DFT (PBEsol) run on trigonal Ta2CN [P3m1] finished: ΔHf = -0.40 eV/atom
DFT (PBEsol) run on CaTl2I4 [C2/m] finished: ΔHf = -1.18 eV/atom
DFT (LDA) run on orthorhombic ordered In0.5Ga0.5P0.5Sb0.5 [Pmm2] finished: ΔHf = -0.13 eV/atom
DFT (r2SCAN) run on orthorhombic Al3Au5AgZr3 [Imm2] finished: ΔHf = -0.53 eV/atom
hybrid DFT (HSE06) run on orthorhombic V3WN4 [Cmm2] finished: ΔHf = -1.08 eV/atom
BEEF-vdW run on tetragonal ordered K0.5Rb0.5HI2 [I422] finished: ΔHf = -0.89 eV/atom
DFT (PBEsol) run on rhombohedral AuLaSeTe [R-3m] finished: ΔHf = -1.12 eV/atom
optPBE-vdW run on hexagonal Cu3Ti3SiGe2 [P-62m] finished: ΔHf = -0.41 eV/atom
DFT (r2SCAN) run on cubic Rb3PSe4 [I-43m] finished: ΔHf = -1.01 eV/atom
DFT (PBEsol) run on cubic NbInF6 [Fm-3m] finished: ΔHf = -2.81 eV/atom
PET-MAD-S 1.6 (machine-learned potential) run on rhombohedral ordered In0.8Ga0.2N [R3m] finished: ΔHf = -0.18 eV/atom
rVV10 run on Tl3InH4S4 [P1] finished: ΔHf = -0.18 eV/atom
DFT (PBEsol) run on cubic AlNiRhTi [F-43m] finished: ΔHf = -0.78 eV/atom
DFT (r2SCAN) run on cubic Cu4ZnLa [F-43m] finished: ΔHf = -0.15 eV/atom
DFT (r2SCAN) run on tetragonal InNbZr [I4mm] finished: ΔHf = -0.11 eV/atom
r²SCAN+rVV10 run on trigonal PtSnHf2S8 [P3m1] finished: ΔHf = -1.22 eV/atom
SCAN run on hexagonal Al3In2RhY3 [P-62m] finished: ΔHf = -0.82 eV/atom
optB88-vdW run on trigonal ZrSi2C3 [P3m1] finished: ΔHf = -0.14 eV/atom
PET-OMat-S+D3(BJ) (machine-learned potential) run on trigonal ordered CdS0.5Se0.25Te0.25 [P3m1] finished: ΔHf = -0.54 eV/atom
r²SCAN+SOC run on orthorhombic ordered Sn0.75Si0.25 [Pmma] finished: ΔHf = 0.11 eV/atom
rMS-RPBEl run on TaAg3 [P-6m2] (remark: doubtful: it includes the strain energy of another functional's geometry) finished: ΔHf = 0.16 eV/atom
PET-OMat-S (machine-learned potential) run on MnNi3S4 [P-43m] finished: ΔHf = -0.51 eV/atom
DFT (LDA) run on monoclinic AuRbSeTe2 [C2/c] (remark: doubtful: it includes the strain energy of another functional's geometry) finished: ΔHf = -0.34 eV/atom
MACE-MPA-0 (machine-learned potential) run on hexagonal ZnNb4C2P [P-6m2] finished: ΔHf = -0.58 eV/atom
AM05 run on orthorhombic Pt5Ag3 [Amm2] finished: ΔHf = 0.07 eV/atom
DFT (r2SCAN) run on cubic AuScSr2O6 [Fm-3m] finished: ΔHf = -2.31 eV/atom
DFT (LDA) run on Mn3Si4 [I4/mmm] (remark: doubtful: it includes the strain energy of another functional's geometry) finished: ΔHf = -0.49 eV/atom
DFT (PBEsol) run on monoclinic CaCdBa2Se4 [P2/m] finished: ΔHf = -1.61 eV/atom
DFT (r2SCAN) run on 3R delafossite CuYO2 finished: ΔHf = -2.64 eV/atom
DFT (LDA) run on monoclinic In3Zn2AlPt3Ba3 [Cm] (remark: doubtful: it includes the strain energy of another functional's geometry) finished: ΔHf = -0.58 eV/atom
DFT (LDA) run on tetragonal Sn4PdCo [P4/mmm] finished: ΔHf = -0.31 eV/atom
DFT (r2SCAN) run on orthorhombic InMg2PN4 [Pmn2_1] finished: ΔHf = -0.86 eV/atom